•Si≡O3 defect near the interface of SiO₂ on Si-strained Si₀.₅Ge₀.₅(001), 3.6 Å into the amorphous SiO2 from interface 2, total charge 0, reaction: Si-H + HF → Si-F + H2 by RPBE (remark: one path at one site in one model; not checked against measurements) -> reverse energy barrier 2.67 eV
oxygen vacancy near the interface between Al₂O₃ and In-terminated InAs(001), 0.4 Å into the amorphous Al2O3 from interface 1, the upper cation-terminated (001) face of InAs against Al2O3, total charge 0, reaction: the O vacancy + H2 → 2 H on its cations by HSE06 (remark: one path at one site in one model; the H2 is bound to the site; an end point may not be fully relaxed; may include a change elsewhere in the stack; not checked against measurements) -> reverse energy barrier 0.98 eV